Simulation summary

TaSbO<sub>4</sub> (C2/c) by DD-RSH-CAM with spin-orbit coupling → theoretical E<sub>g</sub> 4.0 eV; vs experiment: TaSbO4 (phase not stated): band gap 3.7 eV (powder)
CsZnNbTe<sub>4</sub> (I-4) by r²SCAN, of the electrons alone, at long wavelengths → optical refractive index 2.499, optical anisotropy Δn 0.290
Hg<sub>9</sub>O (R-3m) by r²SCAN+rVV10 → flat-surface absorptance averaged over the solar spectrum 36 %, −Re(ε)/Im(ε) at a wavelength of 633 nm 0.31, reflectance (633 nm) 58 %, visible light transmittance of a film 10 nm thick 28 %, variation of reflectance R with polarisation at 633 nm 44 points, ratio of the second-largest to the largest principal plasma energy 1
CaAu<sub>2</sub>Ge<sub>2</sub> (P4/nmm) by DFT (LDA) → ΔH<sub>f</sub> -0.5 eV atom⁻¹
aluminium oxyiodide (AlOI) (Pca2<sub>1</sub>) by r²SCAN+rVV10 → total magnetic moment per atom 0.0 μ_B/atom
Na3CuGeS4 (C2) by rev-vdW-DF2 → ΔH<sub>f</sub> -0.8 eV atom⁻¹
RbVB2O6 (Pmn21) by DFT-r2SCAN → ε<sub>s</sub> 10
KNaCl2 (Imma) by DFT-HSE06 → theoretical E<sub>g</sub> 6.3 eV
Ni<sub>3</sub>In<sub>2</sub>Sb (P-6m2) by phonons alone in PBEsol, at 300 K → electronic mean free path ℓ at T = 300 K 16.5 nm
Pt<sub>2</sub>Ga<sub>7</sub>Si (P-4m2) by DFT-r2SCAN → ΔH<sub>f</sub> -0.3 eV atom⁻¹
LiYRuRh<sub>3</sub> (P6<sub>3</sub>mc) by DFT-r2SCAN → total magnetic moment per atom 0.2 μ_B/atom
NaBa<sub>3</sub>Ir<sub>4</sub> (P6<sub>3</sub>/mmc) by r²SCAN+rVV10 → transport spin polarization (negative if minority spins dominate) 0.0 %, Fermi velocity (RMS average) 10.32 10⁵ m/s, smallest principal value of the plasma frequency tensor 1.45 eV, resistivity–MFP product 17.8 10⁻¹⁶ Ω m², ρ × λ (best axis) 6.4 10⁻¹⁶ Ω m², worst-axis ρλ product 154.1 10⁻¹⁶ Ω m²
Ra<sub>3</sub>Ga<sub>2</sub>N<sub>4</sub> (Pnna) by DFT-r2SCAN → electronic dielectric constant 6.61, lowest zone-center optical phonon frequency 22 cm-1, highest zone-centre phonon wavenumber with the longitudinal-optical (LO) correction 598 cm-1, mean wavenumber of the polar vibrational modes 47 cm-1
ZnIn2S4 (P63mc) by r²SCAN+rVV10 (remark: or more) → effective hole mass m<sub>h</sub>* along the direction of largest mass 50 m₀
Hg<sub>3</sub>AsF<sub>6</sub> (Immm) by rev-vdW-DF2 → D<sub>calc</sub> 5.24 g cm⁻³, ΔE vs. competing phases 36 meV atom⁻¹, DOS(E<sub>F</sub>) 0.05 per eV per atom
SrPbGeSe<sub>4</sub> (Ama2) by at 0 K, r²SCAN+rVV10 → largest linear electro-optic coefficient at constant strain 14.95 pm/V, maximum clamped electro-optic figure of merit n³r 281.0 pm/V, maximum clamped EO figure of merit n³r/ε<sub>r</sub> (ε<sub>r</sub> in the field direction) 15.91 pm/V